First-principles data

r2SCAN meta-GGA gives ordered In₀.₂Al₀.₈P₀.₄As₀.₆ [Imm2, no. 44] a mean electron mass of 0.38 m_e. OFR2 gives yttrium on the rhodium site (Y_Rh) in L12 Rh₃Ti (1 in every 24 substituted) a density of states within about 0.4 eV of the Fermi level of 0.848 states/eV per atom. r2SCAN+SOC predicts that Al₃RhIr₂Zr₃ [P6̄2m, no. 189] (remark: doubtful: it includes the strain energy of another functional's geometry) has an energy of formation of -0.99 eV/atom. BEEF-vdW gives fluorine on the carbon site (F_C) in GaHf₄GeC₂ [P6̄m2, no. 187] (1 in every 8 substituted) a density of states within about 0.4 eV of the Fermi level of 0.355 states/eV per atom. r2SCAN meta-GGA gives iridium on the strontium site (Ir_Sr) in cubic perovskite strontium ferrate(IV) (1 in every 8 substituted) a substitution energy of 8.32 eV. r2SCAN+rVV10 gives the (100) facet of AuPtTi [P4/nmm, no. 129] (10.1 Å thick) a surface energy of 2.58 J/m2. MACE-MPA-0 (machine-learned potential) predicts that the (10-10) surface of La2Zn6Ge3 [P-62m] (13.2 Å film) has a surface energy of 0.90 J/m2. r2SCAN meta-GGA gives the (112̄0) facet of Ga₂Cu₂ScMg [P3̄m1, no. 164] (8.5 Å thick) a surface energy of 1.44 J/m2. optB88-vdW gives a film with its surfaces parallel to the (100) planes of NiSiSe (~8 Å thick, outermost Se replaced by Te) an ionization energy of 4.53 eV. r2SCAN meta-GGA gives gold on the rhodium site (Au_Rh) in A15 RhNb₃ (6.25% Au substitution) a density of states within about 0.4 eV of the Fermi level of 0.844 states/eV per atom. vdW-DF-cx gives cadmium on the aluminum site (Cd_Al) in AlBa₃O₅ [I4/mcm, no. 140] (1 in every 8 substituted) (remark: doubtful: it includes the strain energy of another functional's geometry) a substitution energy of 7.43 eV. r2SCAN meta-GGA predicts that the (010) facet of ordered InP₀.₅As₀.₅ [Pmn2₁, no. 31] (17.0 Å thick) has a calculated smallest direct gap of 1.005 eV. r2SCAN+SOC gives the (101̄0) facet of Zn₄Au₃Rh₂ [P3̄m1, no. 164] (11.1 Å thick) (remark: doubtful: it includes the strain energy of another functional's geometry) a surface energy of 1.57 J/m2. vdW-DF-C09 gives a neutral vacant nitrogen site (Va_N) in MoTiN [P4/nmm, no. 129] (supercell of 24 atoms) a density of states within about 0.4 eV of the Fermi level of 0.537 states/eV per atom. mBEEF gives a neutral vacant indium site (Va_In) in InNb₅ [P4/mmm, no. 123] (In-rich limit, 24-atom supercell) (remark: doubtful: it includes the strain energy of another functional's geometry) a defect formation energy of 2.80 eV. DFT (PBEsol) predicts that the (112̄0) facet of GaZnZr₄C₂ [P6̄m2, no. 187] (8.2 Å thick) has a surface energy of 1.92 J/m2. r2SCAN meta-GGA gives CuRbO₂ [Cmcm, no. 63] an energy of formation of -1.14 eV/atom. revTPSS predicts that Pb₇S₃Se₄ [C2/m, no. 12] has a calculated widest gap near the Fermi level of 0.404 eV and a calculated gap between filled and empty levels of 0.404 eV. DFT-LDA predicts that SnZnCs₂Te₂Se₂ [C2, no. 5] has a mean electron mass of 0.38 m_e. r2SCAN+SOC gives boron on the phosphorus site (B_P) (next to 4 Sc, 4 Ti and 1 Zr) in Ti₂ZrScP₂ [I4mm, no. 107] (1 in every 10 substituted) a density of states within about 0.4 eV of the Fermi level of 0.766 states/eV per atom. MGGAC predicts that CdLiAgSiS₄ [I4̄, no. 82] has a calculated band gap of 2.64 eV. mBEEF predicts that Al₆Pt₃Pd₅La₂ [Pm, no. 6] (remark: doubtful: it includes the strain energy of another functional's geometry) has an energy of mixing from LaPt4Al3 and LaPd4Al3 in the R-3m structure of 29.10 meV/atom. PET-OMat-S (machine-learned potential) predicts that a neutral vacant zinc site (Va_Zn) in ZnLiRbSe₂ [I4̄m2, no. 119] (25 atoms per supercell, pure elements as reference) has a defect formation energy of 2.99 eV. HISS predicts that a 2D sheet of niobium ditelluride [P6₃/mmc, no. 194] (3L) has a work function of 4.82 eV.